Calculated properties

Compound & Method & Net Bader charge on the adsorbate [e] & Work function change on adsorption (one adsorbate per 1.29 nm²) [eV] & Highest harmonic wavenumber of the adsorbate [cm-1] \\
\hline
cyclo[CCHCH$_{2}$CH$_{2}$CHCHCH$_{2}$CH]* on Pt(111) & rev-vdW-DF2 & 0.14 & -1.33 & 3014 \\